- Ga2Pt2Ca(100) surface (P4/nmm, No. 129), 8.2 Å thick film: vdW-DF3-opt2 work function 4.02 eV
- Hf3Sc2YN6(010) surface (C2/m, No. 12), 4.8 Å thick film: GGA-PBEsol work function 2.96 eV